Formula  Space group  System  Theory  Result
ordered In$_{0.5}$Al$_{0.5}$N  P3m1  neutral nitrogen-site vacancy ($\mathrm{V_{N}}$) (site 5 of 6), 36 atoms/cell  DFT (PBE)  average outward breathing displacement of the defect's nearest neighbours 0.035 Å; largest atomic shift in the host crystal 0.579 Å
NbSeSBr2  Cm  -  PET-OMAD-S+D3(BJ) (machine-learned potential)  G$_{VRH}$ 21.77 GPa; Young's modulus (Voigt–Reuss–Hill average) 54.04 GPa; highest zone-center phonon frequency of the computed cell 467.5 1/cm; formation energy referenced to the C2/m phases of NbSe$_{2}$Br$_{2}$ and NbS$_{2}$Br$_{2}$ 4.727 meV per atom; Poisson's ratio (Voigt–Reuss–Hill average) 0.241